HSE06 predicts that Bi$_{\mathrm{Hf}}$ in ordered Hf$_{0.2}$Ti$_{0.8}$N [I4/mmm, No. 139] (site fraction 1/5) has an electronic DOS in a window of about ±0.4 eV centered on the Fermi energy of 0.322 states/eV per atom.
HSE06 gives the (110) surface of Ta2Pd3 [I4/mmm] (4.0 Å film) an electronic DOS in a window of about ±0.2 eV centered on the Fermi energy of 0.727 states/eV per atom.
MACE-MPA-0 (machine-learned potential) gives a (100) slab of YRhNiB$_2$C [I$\bar{4}$m2, No. 119] (5.4-Å-thick slab) a surface energy γ of 1.91 J/m².
PBEsol gives Nb$_5$Al [Cmmm, No. 65] a lowest zone-centre optic mode frequency (negative when imaginary) of 105.4 cm-1.
AM05 gives a (100) slab of RhAg$_2$F$_8$ [C2/m, No. 12] (4.8-Å-thick slab) an electronic DOS in a window of about ±0.2 eV centered on the Fermi energy of 0.775 states/eV per atom, a spin polarisation near the Fermi level of -56.72 % and a largest on-site spin moment of 1.050 μB.
RPA@r²SCAN gives Al$_4$PN$_3$ [Pm$\bar{3}$m, No. 221] an enthalpy of formation of -0.64 eV atom⁻¹.
HSE06+D3 predicts that YFBr$_2$ [Immm, No. 71] has a calculated smallest valence-to-conduction band gap at the same k-point of 5.090 eV.
MACE-MPA-0 (machine-learned potential) gives Y$_8$SnSb$_3$Te$_4$ [R$\bar{3}$m, No. 166] an enthalpy of formation of -1.26 eV atom⁻¹.
r²SCAN predicts that Hf$_2$Ti$_3$Rh [R$\bar{3}$m, No. 166] has an electronic DOS in a window of about ±0.4 eV centered on the Fermi energy of 1.202 states/eV per atom.
HSE06 gives H$_{\mathrm{i}}^{0}$ in HfZrN$_2$O [I4mm, No. 107] (25-atom supercell, referenced to the pure elements) (remark: doubtful: it includes the strain energy of another functional's geometry) an energy of formation of 1.90 eV.
r²SCAN gives a neutral Bi vacancy in a sheet of CaBi2S4 (28-atom cell) a net spin magnetisation per cell of 1 μB and a largest on-site spin moment of 0.300 μB.
TM predicts that N$_{\mathrm{C}}$ (site 2 of 2) in Ti$_4$C$_3$S [P6$_3$/mmc, No. 194] (x_N = 16.7%) has an electronic DOS in a window of about ±0.4 eV centered on the Fermi energy of 0.359 states/eV per atom.
PBEsol predicts that CaIrGaAl [R3m] has a θ$_D$ from elastic constants of 291.4 K.
LDA gives Ti substituting for Nb in CsNbCl6 [R-3m] (1 in 4) a net spin magnetisation per cell of 0.998 μB and a largest on-site spin moment of 0.103 μB.
optPBE-vdW gives Nb$_{\mathrm{Rh}}^{0}$ in Nb$_3$Rh [Fm$\bar{3}$m, No. 225] (cell size N$_{atoms}$ = 32) an electronic DOS in a window of about ±0.4 eV centered on the Fermi energy of 0.757 states/eV per atom.
r²SCAN+D4 predicts that an ultrathin sheet of LiZnCl$_3$ [C2/m, No. 12] (2-layer slab) has a valence band maximum below the vacuum level of 8.17 eV.
HSE06 gives the (001) surface of ZrSi2O6 [C2/c] (10.2 Å film) a surface energy γ of 1.55 J/m².
TASK predicts that a (110) slab of V$_2$AgO$_6$ [P$\bar{1}$, No. 2] (9.9-Å-thick slab) has a largest on-site spin moment of 0.466 μB.
MACE-MPA-0 (machine-learned potential) predicts that ordered SnCdSTe$_{0.25}$Se$_{0.75}$ [Fmm2, No. 42] has an enthalpy of formation of -0.43 eV atom⁻¹.
HSE06 gives the (100) surface of Ca2CuF8 [C2/m] (4.4 Å film) a valence band maximum below the vacuum level of 8.26 eV.
vdW-DF2 gives Cs2RbScF6 [Fm-3m] a calculated smallest valence-to-conduction band gap at the same k-point of 6.502 eV.
PBEsol gives the (001) surface of SrCa3Rh [P-1] (21.1 Å film) a calculated bandgap energy of 0.00 eV.
HSE06 gives a (110) slab of Ti$_3$Ru [Fm$\bar{3}$m, No. 225] (6.6-Å-thick slab) a net spin moment of 0.82 μB/atom.
PBEsol gives Au4CuGa [Cmmm] a lowest zone-centre optic mode frequency (negative when imaginary) of 60.72 cm-1.